Computed values

According to transition-state theory on r²SCAN+rVV10, the reaction O-H* + SiH2I2 → O-SiHI2* + H2 on a-SiO2 (4.1 OH/nm²) (surface cell area 1.45 nm², p = 10 Pa) (remark: this method missed its lab check on sticking probabilities; one patch of a glass that a learned potential made; the slab has a lower form; with estimated vibrations) has a log10(r_net / s⁻¹) per site at 150 °C, competing reactions neglected of -8.4, a log10(r_net / s⁻¹) per site at 250 °C, competing reactions neglected of -7.0, a log10(r_net / s⁻¹) per site at 350 °C, competing reactions neglected of -6.1 and a log10(r_net / s⁻¹) per site at 450 °C, competing reactions neglected of -5.4.

According to transition-state theory on optB88-vdW//r²SCAN+rVV10, the reaction N-H* + MoOCl4 → N-MoCl4(OH)* on AlN(0001), with NH2 on three in four of the top Al atoms and NH3 on the rest (1.00 nm² cell, gas at 10 Pa) (remark: r2SCAN+rVV10 missed its lab check on sticking probabilities; an electron probably moves on adsorption; other bonds change too; the adsorbed molecule is an ion; the polar slab has an unscreened field; the product can fall back, so it assumes a further step that takes 1 s; with estimated vibrations) has a log10(r_net / s⁻¹) per site at 150 °C, competing reactions neglected of -5.5, a log10(r_net / s⁻¹) per site at 250 °C, competing reactions neglected of -7.1, a log10(r_net / s⁻¹) per site at 350 °C, competing reactions neglected of -8.3 and a log10(r_net / s⁻¹) per site at 450 °C, competing reactions neglected of -9.1.

According to transition-state theory on rev-vdW-DF2//r²SCAN+rVV10, the reaction C2H5O* + H2 → EtOH + H* at a full inhibitor layer of ethanol (bound by EtOH → C2H5O* + ½ H2; 6.7 per nm²) on clean W(110) (surface cell area 1.48 nm², p = 10 Pa) (remark: r2SCAN+rVV10 missed its lab check on layers' densities and losses; a barrierless path may exist; the loss may only thin the layer; the saddle may be that of another motion) has a log10(r_net / s⁻¹) per site at 150 °C, competing reactions neglected of -5.8, a log10(r_net / s⁻¹) per site at 250 °C, competing reactions neglected of -2.2, a log10(r_net / s⁻¹) per site at 350 °C, competing reactions neglected of -0.5 and a log10(r_net / s⁻¹) per site at 450 °C, competing reactions neglected of 0.1.

At the transition-state theory on ωB97M-V//r²SCAN+rVV10 level, the reaction C6H5S* + H2O → PhSH + OH* at a full inhibitor layer of benzenethiol (bound by PhSH + OH* → C6H5S* + H2O; 4.2 per nm²) on a-HfO2 (6.7 OH/nm²) (surface cell area 1.19 nm², p = 10 Pa) (remark: r2SCAN+rVV10 missed its lab check on layers' densities and losses; a higher saddle may lie on the way; an unconfirmed saddle; one patch of a glass that a learned potential made; the loss may only thin the layer; the top comes before the co-reactant splits; with estimated vibrations) shows a log10(r_net / s⁻¹) per site at 150 °C, competing reactions neglected of -2.0, a log10(r_net / s⁻¹) per site at 250 °C, competing reactions neglected of -0.4, a log10(r_net / s⁻¹) per site at 350 °C, competing reactions neglected of 0.2 and a log10(r_net / s⁻¹) per site at 450 °C, competing reactions neglected of 0.7.

At the transition-state theory on r²SCAN+rVV10 level, the reaction [C6H6N]* + Hf(MeCp)2Me(OMe) → Me* + [C6H6N]Hf(MeCp)2(OMe) (Hf(MeCp)2Me(OMe) = methoxo(methyl)bis(methylcyclopentadienyl)hafnium) at a full inhibitor layer of aniline (bound by aniline → C6H6N* + ½ H2; 5.4 per nm²) on clean Cu(111) (surface cell area 1.48 nm², p = 10 Pa) (remark: not checked against measurements; a surface atom is drawn up, over an unknown barrier; an inhibitor lifts off the surface, over an unknown barrier; from a constrained structure, not a true saddle; its electronic state is in doubt; the final products' energy is unknown; with estimated vibrations) shows a log10(r_net / s⁻¹) per site at 150 °C, competing reactions neglected of -32.1, a log10(r_net / s⁻¹) per site at 250 °C, competing reactions neglected of -26.6 and a log10(r_net / s⁻¹) per site at 350 °C, competing reactions neglected of -22.9.

According to transition-state theory on rev-vdW-DF2//r²SCAN+rVV10, the reaction OH* + iPrOH → OiPr* + H2O (iPrOH = isopropanol) on a-Al2O3 (7.2 OH/nm²) (surface cell area 1.11 nm², p = 10 Pa) (remark: this method missed its lab check on sticking probabilities; one patch of a glass that a learned potential made; the slab has a lower form) has a log10(r_net / s⁻¹) per site at 150 °C, competing reactions neglected of 1.0, a log10(r_net / s⁻¹) per site at 250 °C, competing reactions neglected of 0.7, a log10(r_net / s⁻¹) per site at 350 °C, competing reactions neglected of 0.5 and a log10(r_net / s⁻¹) per site at 450 °C, competing reactions neglected of 0.3.

At the transition-state theory on rev-vdW-DF2//r²SCAN+rVV10 level, the reaction O-H* + Ru(tmm)(CO)3 → O-Ru(CO)3(tmm·H)* (Ru(tmm)(CO)3 = tricarbonyl(trimethylenemethane)ruthenium) at a full inhibitor layer of 3-hexyne (bound by hexyne + H* → C6H11*; 3.0 per nm²), less one molecule per cell, on hydroxylated (-111) surface of monoclinic ZrO2, with 4.5 bridging OH groups per nm² (surface cell area 1.33 nm², p = 10 Pa) (remark: not checked against measurements; the product can fall back, so it assumes a further step that takes 1 s; the reference layer relaxed to a lower form; with estimated vibrations) shows a log10(r_net / s⁻¹) per site at 150 °C, competing reactions neglected of -13.7, a log10(r_net / s⁻¹) per site at 250 °C, competing reactions neglected of -13.5 and a log10(r_net / s⁻¹) per site at 350 °C, competing reactions neglected of -13.5.

At the transition-state theory on optB88-vdW//r²SCAN+rVV10 level, the reaction Hf(NMe2)4 → Hf(NMe2)3* + NMe2* (Hf(NMe2)4 = tetrakis(dimethylamido)hafnium) at a full inhibitor layer of pyridine (bound by pyridine → pyridine*; 2.5 per nm²) on bare Ru(0001) (1.57 nm² cell, gas at 10 Pa) (remark: not checked against measurements; from a constrained structure, not a true saddle; the final products' energy is unknown; with estimated vibrations) shows a log10(r_net / s⁻¹) per site at 150 °C, competing reactions neglected of -23.8, a log10(r_net / s⁻¹) per site at 250 °C, competing reactions neglected of -20.6 and a log10(r_net / s⁻¹) per site at 350 °C, competing reactions neglected of -18.3.

According to transition-state theory on ωB97M-V//r²SCAN+rVV10, the reaction [C6H4N3]* + HfCl4 → Cl* + [C6H4N3]HfCl3 at a full inhibitor layer of benzotriazole (bound by benzotriazole + NH2* → C6H4N3* + NH3; 3.4 per nm²) on amorphous Si3N4 with 4.3 NH2 and 4.3 NH per nm² (1.16 nm² cell, gas at 10 Pa) (remark: not checked against measurements; its edge-sharing tetrahedra may be unusually reactive; one patch of a glass that a learned potential made; the slab has a lower form; with estimated vibrations) has a log10(r_net / s⁻¹) per site at 150 °C, competing reactions neglected of -14.2, a log10(r_net / s⁻¹) per site at 250 °C, competing reactions neglected of -11.9 and a log10(r_net / s⁻¹) per site at 350 °C, competing reactions neglected of -10.3.

At the transition-state theory on optB88-vdW//r²SCAN+rVV10 level, the reaction O-H* + HfCl4 → O-HfCl3* + HCl at a full inhibitor layer of aniline (bound by aniline + OH* → C6H6N* + H2O; 2.7 per nm²), less one molecule per cell, on a-TiO2 (4.1 OH/nm²) (surface cell area 1.46 nm², p = 10 Pa) (remark: not checked against measurements; one patch of a glass that a learned potential made; with estimated vibrations) shows a log10(r_net / s⁻¹) per site at 150 °C, competing reactions neglected of 2.9, a log10(r_net / s⁻¹) per site at 250 °C, competing reactions neglected of 4.1 and a log10(r_net / s⁻¹) per site at 350 °C, competing reactions neglected of 4.1.

According to transition-state theory on r²SCAN+rVV10, the reaction HfCp(OMe)3 → Hf(C5H5)(OMe)2* + OMe* (HfCp(OMe)3 = (cyclopentadienyl)trimethoxohafnium) on wurtzite CoO(0001) with 5.7 bridging OH per nm² (a model of cobalt's native oxide) (1.40 nm² cell, gas at 10 Pa) (remark: this method missed its lab check on sticking probabilities; includes a rearrangement of the surface; other bonds change too; the product can fall back, so it assumes a further step that takes 1 s; the saddle may be that of another motion; with estimated vibrations) has a log10(r_net / s⁻¹) per site at 150 °C, competing reactions neglected of 1.1, a log10(r_net / s⁻¹) per site at 250 °C, competing reactions neglected of 1.0, a log10(r_net / s⁻¹) per site at 350 °C, competing reactions neglected of -1.2 and a log10(r_net / s⁻¹) per site at 450 °C, competing reactions neglected of -3.7.

At the transition-state theory on r²SCAN+rVV10 level, the reaction Mo(PhEt)2 → Mo(PhEt)* + PhEt* (Mo(PhEt)2 = bis(ethylbenzene)molybdenum) at a full inhibitor layer of trimethoxy(propyl)silane (bound by Si(nPr)(OMe)3 → SiC5H13O2* + CH3O*; 1.7 per nm²) on clean TiN(100) (surface cell area 1.78 nm², p = 10 Pa) (remark: not checked against measurements; from a constrained structure, not a true saddle; the final products' energy is unknown; with estimated vibrations) shows a log10(r_net / s⁻¹) per site at 150 °C, competing reactions neglected of -50.9, a log10(r_net / s⁻¹) per site at 250 °C, competing reactions neglected of -41.6 and a log10(r_net / s⁻¹) per site at 350 °C, competing reactions neglected of -35.2.

At the transition-state theory on r²SCAN+rVV10 level, the reaction Ru(EtCp)(NC4H4) → C11H12NRu* + H* (by C-H scission; Ru(EtCp)(NC4H4) = (ethylcyclopentadienyl)(pyrrolyl)ruthenium) on amorphous MoO3 with 4.1 OH per nm² (a model of molybdenum's native oxide) (1.46 nm² cell, gas at 10 Pa) (remark: this method missed its lab check on sticking probabilities; an upper limit; from a constrained structure, not a true saddle; its electronic state is in doubt; one patch of a glass that a learned potential made; with estimated vibrations) shows a log10(r_net / s⁻¹) per site at 150 °C, competing reactions neglected of -21.3, a log10(r_net / s⁻¹) per site at 250 °C, competing reactions neglected of -16.1, a log10(r_net / s⁻¹) per site at 350 °C, competing reactions neglected of -13.7 and a log10(r_net / s⁻¹) per site at 450 °C, competing reactions neglected of -12.0.

At the transition-state theory on rev-vdW-DF2//r²SCAN+rVV10 level, the reaction PhSH → S* + C6H5* + H* (in which further bonds part too; PhSH = benzenethiol) on clean Mo(110) (surface cell area 1.12 nm², p = 10 Pa) (remark: this method missed its lab check on sticking probabilities; other bonds change too; with estimated vibrations) shows a log10(r_net / s⁻¹) per site at 150 °C, competing reactions neglected of 4.4, a log10(r_net / s⁻¹) per site at 250 °C, competing reactions neglected of 4.3, a log10(r_net / s⁻¹) per site at 350 °C, competing reactions neglected of 4.3 and a log10(r_net / s⁻¹) per site at 450 °C, competing reactions neglected of 4.3.

At the transition-state theory on rev-vdW-DF2//r²SCAN+rVV10 level, the reaction [C5H14NSi]* + HfCl4 → Cl* + [C5H14NSi]HfCl3* at a full inhibitor layer of (dimethylamino)trimethylsilane (bound by SiMe3(NMe2) → SiC5H14N* + ½ H2; 1.8 per nm²) on clean Pt(111) (surface cell area 1.67 nm², p = 10 Pa) (remark: not checked against measurements; from a constrained structure, not a true saddle; the product can fall back, so it assumes a further step that takes 1 s; the top may be a constrained point on the way into the layer; with estimated vibrations) shows a log10(r_net / s⁻¹) per site at 150 °C, competing reactions neglected of -5.9, a log10(r_net / s⁻¹) per site at 250 °C, competing reactions neglected of -7.1 and a log10(r_net / s⁻¹) per site at 350 °C, competing reactions neglected of -8.0.

According to transition-state theory on rev-vdW-DF2//r²SCAN+rVV10, the reaction MoHOBr2* + H2 → MoH2OBr* + HBr on Si(100)-(2×1), with one H on each dimer atom, carrying the product of MoO2Br2 → MoOBr2(H)* + O* (with what it took from the surface in brackets) (surface cell area 1.18 nm², p = 10 Pa) (remark: not checked against measurements) has a log10(r_net / s⁻¹) per site at 150 °C, competing reactions neglected of -7.9, a log10(r_net / s⁻¹) per site at 250 °C, competing reactions neglected of -5.9, a log10(r_net / s⁻¹) per site at 350 °C, competing reactions neglected of -4.5 and a log10(r_net / s⁻¹) per site at 450 °C, competing reactions neglected of -3.5.

According to transition-state theory on optB88-vdW//r²SCAN+rVV10, the reaction Hf(NMe2)4 → Hf(NMe2)3* + NMe2* (Hf(NMe2)4 = tetrakis(dimethylamido)hafnium) at a full inhibitor layer of aniline (bound by aniline + OH* → C6H6N* + H2O; 4.2 per nm²), less one molecule per cell, on Cu2O(100) with 5.6×10¹⁴ cm⁻² bridging OH (copper native oxide model) (surface cell area 1.43 nm², p = 10 Pa) (remark: not checked against measurements; a product has no bond to the surface, and might desorb; a surface atom is drawn up, over an unknown barrier; from a constrained structure, not a true saddle; the product can fall back, so it assumes a further step that takes 1 s; the top may be a constrained point on the way into the layer; with estimated vibrations) has a log10(r_net / s⁻¹) per site at 150 °C, competing reactions neglected of -21.0, a log10(r_net / s⁻¹) per site at 250 °C, competing reactions neglected of -18.2 and a log10(r_net / s⁻¹) per site at 350 °C, competing reactions neglected of -16.4.